Task: estimate the PBEsol result for Ag<sub>2</sub>CuSn in No. 25.
Answer: distance from Cu to its farthest first-shell neighbor 2.951 angstrom

Task: estimate the r2SCAN result for Cu5NiSn2 in Amm2 (-1% biaxial strain in the (010) plane).
Answer: distance from Cu to its farthest first-shell neighbor 2.936 angstrom and strain perpendicular to the (010) plane 1.458 %